DFT results

Task: estimate the HSE result for the Ba_Hf–Ti_Hf complex in monoclinic HfO2 (charge -1, spin 1/2, about C1 symmetry, nucleus: O with 3 Hf at 2.05 to 2.11 Å, 2.59 Å from the atom with the most spin) (remark: this charge is never the stable one).
Answer: PAW-sphere p spin population of the atom 0.024 electrons

Task: estimate the HSE result for the F_O–Mg_Al complex in sapphire (Al2O3) (charge -1, spin 1/2, about C1 symmetry, nucleus: O with 4 Al at 1.85 to 2.02 Å, 2.02 Å from the atom with the most spin) (remark: this charge is never the stable one).
Answer: PAW-sphere p spin population of the atom 0.023 electrons

Q: What does HSE give for the Ga_Al–Li_Al complex in wurtzite AlN (charge 0, spin 1, about Cs symmetry, nucleus: N with 2 Al at 1.89 Å, 1 Ga at 1.93 Å and 1 Li at 2.27 Å, 3.46 Å from the atom with the most spin)?
A: The PAW-sphere p spin population of the atom is 0.483 electrons.

Q: What does HSE give for a Ni_Zr center in m-ZrO2 (charge +2, spin 1, about C1 symmetry, nucleus: O with 1 Ni at 1.86 Å and 2 Zr at 2.11 to 2.17 Å, 2.59 Å from the atom with the most spin) (remark: a lower, rearranged state exists)?
A: The PAW-sphere p spin population of the atom is 0.026 electrons.

Task: estimate the HSE result for the C_O–Mg_Hf complex in HfZrO4 (Pc) (polar orthorhombic phase, Hf and Zr in alternate (001) planes, charge -1, spin 1/2, on the O site with 2 Hf and 1 Zr at a mean 2.11 Å, about C1 symmetry, nucleus: O with 1 C at 1.40 Å, 1 Mg at 2.01 Å and 1 Zr at 2.14 Å, 1.4 Å from the atom with the most spin).
Answer: PAW-sphere p spin population of the atom 0.088 electrons

Task: estimate the HSE result for the Mg_B–N_B complex in hexagonal BN (at the measured lattice, charge 0, spin 1/2, about C1 symmetry, nucleus: N with 3 B at 1.43 to 1.44 Å, 2.87 Å from the atom with the most spin).
Answer: PAW-sphere p spin population of the atom 0.023 electrons

Task: estimate the HSE result for a Ni_Ti center in anatase TiO2 (I4_1/amd) (charge +1, spin 1/2, about Cs symmetry, nucleus: O with 1 Ni at 1.84 Å and 2 Ti at 1.95 to 1.97 Å, 3.65 Å from the atom with the most spin) (remark: a lower, rearranged state exists).
Answer: PAW-sphere p spin population of the atom -0.014 electrons

Task: estimate the HSE result for the Be_Ga–Hf_Ga complex in beta-Ga2O3 (charge +1, spin 1/2, on the Ga site with 4 O at a mean 1.84 Å and the Ga site with 6 O at a mean 2.00 Å, about C1 symmetry, nucleus: O with 1 Be at 1.61 Å and 2 Ga at 1.83 to 1.95 Å, 2.67 Å from the atom with the most spin).
Answer: PAW-sphere p spin population of the atom 0.018 electrons